At the DFT-r2SCAN level, AlAsO4 (I41md, No. 109) shows an energy above competing phases of 22 meV/atom.

According to r²SCAN+U, Cu2CaO3 (Cmmm, No. 65) has an energy above competing phases of 40 meV/atom.

At the DFT-r2SCAN level, LaBO3 (Cmcm, No. 63) shows an energy above competing phases of 42 meV/atom.

At the r²SCAN+rVV10 level, Ba(IO3)2 (Cc) shows an energy above competing phases of 12 meV/atom.

According to DFT-r2SCAN, NaPb2LaSnSe5 (Cm) has an energy above competing phases of 17 meV/atom.

According to DFT-r2SCAN, ordered Mg0.25Zn0.75Sb (P21, No. 4) has an energy above competing phases of 29 meV/atom.

According to r²SCAN+rVV10, In4LaRbI8 (I-4, No. 82) has an energy above competing phases of 45 meV/atom.

According to r²SCAN+rVV10, Ni3Co2Ti4ScLi3Ge5 (P1, No. 1) has an energy above competing phases of 10 meV/atom.

At the r²SCAN+U level, W4SiO12 (C2/c, No. 15) shows an energy above competing phases of 89 meV/atom.

According to r²SCANh, InBiO3 (Pnma, No. 62) (remark: with spin-orbit coupling) has an energy above competing phases of 53 meV/atom.

At the DFT-r2SCAN level, Al3LiGeSb2 (P3m1, No. 156) shows an energy above competing phases of 20 meV/atom.

At the DFT-r2SCAN level, Ga10Pt3Ru3 (P-4n2, No. 118) shows an energy above competing phases of 23 meV/atom and a states at Fermi level of 0.09 per eV per atom.

According to DFT-HSE06, PbSnO4 (P21212) (remark: with spin-orbit coupling) has an energy above competing phases of 31 meV/atom.

According to DFT-r2SCAN, TaTiN2 (P63/mmc, No. 194) (remark: with spin-orbit coupling) has an energy above competing phases of 71 meV/atom.

According to DFT-r2SCAN, Ni3Sb (Pm-3m, No. 221) has an energy above competing phases of 40 meV/atom and a states at Fermi level of 0.83 per eV per atom.

At the DFT-r2SCAN level, GaPtLi (P63/mmc, No. 194) (remark: with spin-orbit coupling) shows an energy above competing phases of 31 meV/atom.